DFT results

Crystal  System  Functional  Remark  Result
InGaZnO₄ in the amorphous state  O atom (neighbours Ga at 1.96 Å (which has 3 O), Ga at 2.00 Å (5 O), Zn at 2.04 Å (4 O), In at 2.30 Å (5 O); 2.87 Å from the defect) at an O vacancy (charge +1; the missing O was bonded to 1 In, 2 Ga and 1 Zn; nearest metals Ga at 2.0 Å, In at 2.4 Å, Ga at 2.5 Å, Ga at 2.8 Å and Zn at 2.9 Å)  HSE06 on r²SCAN geometries  not checked against measurements; a learned potential made the glass; it may ionize in a larger cell; this form is never the stable one in HSE06  ¹⁷O isotropic hyperfine coupling constant -103 MHz; ¹⁷O hyperfine coupling A_xx (smallest-magnitude principal value) -93.0 MHz; intermediate-magnitude ¹⁷O A-tensor principal component -93.0 MHz; largest-magnitude ¹⁷O A-tensor principal component -122 MHz
N(CH3)2 adsorbed on Si-terminated tetragonal MoSi2(112) precovered with 14.5 Si per nm²  1.24 nm² cell  rev-vdW-DF2  the layer is metastable  d(N_ads–Si_surf), shortest 1.73 angstrom; longest C-H bond length in the adsorbate 1.11 angstrom; longest C-N bond length in the adsorbate 1.46 angstrom